r2SCAN meta-GGA predicts that Al₂CdO₄ (Imma) (ε_biax = +1.5% in the (001) plane) has a cell volume per atom of 10.7 Å3/atom.
HSE06 hybrid DFT predicts that InPt₄Ce (F4̄3m) (ε_biax = +1% in the (001) plane) has a cell volume per atom of 18.3 Å3/atom.